As for Si in plane 4 (site 1, with 4 Si as neighbours) at a contact of amorphous Pt0.50Si0.50 on Si, sample 3 by r2SCAN (VASP, relaxed, k points: 4, spin orbit: False) → energy of segregation from the bulk -0.69 eV, change in electron barrier height (ΔΦ_B,n) -0.937 eV, added volume ΔV from the dopant 1.83 Å^3
Ru grain boundary on (20-21) with interstitial hole 3 occupied by C by r²SCAN → excess free volume 0.286 Å, grain boundary specific resistivity 0.546 fΩ m²